With PET-OMAD-S+D3(BJ) (machine-learned potential), we obtain for a sheet of SnS2 (two layers, turned 180°, S over S) a binding energy per unit area between the two layers of 0.293 J/m^2. Calculations on a two-dimensional structure of Sb2Se2Te (180°-twisted bilayer, Se-on-Se stacking) with PBE+D3(BJ) yield a binding energy per unit area between the two layers of 0.220 J/m^2.